As2BaO8Ti (space group P-3, #147), +4.5% biaxial strain in the (0001) plane
functional: M11-L
calculated lowest direct band-gap energy E_dir: 2.836 eV

Al3ReSi2Zr3 (space group P-62m, #189), +2% uniaxial strain along [0001]
functional: DFT-HSE06
calculated band-gap energy: 0.0 eV